r2SCAN predicts that InPd₆V [P4/mmm] has a formation enthalpy of -0.40 eV atom⁻¹. r2SCAN predicts that HfNiPtSc [F-43m] has a formation enthalpy of -0.80 eV atom⁻¹. r2SCAN predicts that BaMo₂O₈Zn [P-3m1] has a formation enthalpy of -2.34 eV atom⁻¹. r2SCAN predicts that Zr2Pd [I4/mcm] has a formation enthalpy of -0.47 eV atom⁻¹. r2SCAN gives PRu₂SiY [I4mm] a formation enthalpy of -1.11 eV atom⁻¹. r2SCAN predicts that La2ScPd9 [P4/mmm] has a formation enthalpy of -0.83 eV atom⁻¹. r2SCAN predicts that Cu3Au-type Pt₃Zn has a formation enthalpy of -0.36 eV atom⁻¹. r2SCAN predicts that PrRu₂Si₂ [I4/mmm] has a formation enthalpy of -0.93 eV atom⁻¹. r2SCAN predicts that Cu₁₅Mn₂Y₂ [R-3m] has a formation enthalpy of -0.12 eV atom⁻¹. r2SCAN gives SrYbAl3O7 [Cmm2] a formation enthalpy of -3.33 eV atom⁻¹. r2SCAN gives La3Al5S12 [Ia-3d] a formation enthalpy of -1.76 eV atom⁻¹. r2SCAN gives Rh₂RuSc₃Si₃ [Amm2] a formation enthalpy of -1.08 eV atom⁻¹. r²SCAN+rVV10 gives Cs3Dy3HfS8 [R-3m] a formation enthalpy of -2.12 eV atom⁻¹. r2SCAN gives MgO₉Sr₃Tc₂ [P-3m1] a formation enthalpy of -2.56 eV atom⁻¹. r2SCAN gives BaCaGa₂ [Cmcm] a formation enthalpy of -0.48 eV atom⁻¹. r2SCAN predicts that CaMg3Au4 [P4/mmm] has a formation enthalpy of -0.63 eV atom⁻¹. r2SCAN gives GaSbZr [Fdd2] a formation enthalpy of -0.56 eV atom⁻¹. r²SCAN+rVV10 gives GeOSe [C2] a formation enthalpy of -0.96 eV atom⁻¹. r2SCAN predicts that AlLaPdPt [P-6m2] has a formation enthalpy of -1.07 eV atom⁻¹. r²SCAN+rVV10 predicts that Ca3Te2S [P-3m1] has a formation enthalpy of -2.07 eV atom⁻¹. r²SCAN+rVV10 gives AgCl₆CuRb₂ [I4/mmm] a formation enthalpy of -1.41 eV atom⁻¹. r²SCAN+rVV10 gives Na2TlPuBr8 [P2/m] a formation enthalpy of -1.39 eV atom⁻¹. r2SCAN gives Br₂KO₄Sb₃ [Amm2] a formation enthalpy of -1.40 eV atom⁻¹. r2SCAN predicts that PdAg5 [Immm] has a formation enthalpy of 0.03 eV atom⁻¹. r2SCAN predicts that LaNp₄O₁₂ [C2/m] has a formation enthalpy of -3.26 eV atom⁻¹. r²SCAN+rVV10 predicts that Au₂BaGeS₂Se₂ [C2] has a formation enthalpy of -0.81 eV atom⁻¹. r2SCAN gives AsBa₂Pt₄Sn₃ [P-4m2] a formation enthalpy of -0.83 eV atom⁻¹. r2SCAN gives Li₆O₆Te [R-3] a formation enthalpy of -1.96 eV atom⁻¹. r2SCAN predicts that EuH₂O₄Si [I-42d] has a formation enthalpy of -2.38 eV atom⁻¹. r2SCAN predicts that TiNiP [P21/m] has a formation enthalpy of -1.11 eV atom⁻¹. r2SCAN gives BaCaPd4In2 [P-6m2] a formation enthalpy of -0.70 eV atom⁻¹. r²SCAN+rVV10 gives Cl₆In₂SnZn [P1] a formation enthalpy of -1.16 eV atom⁻¹.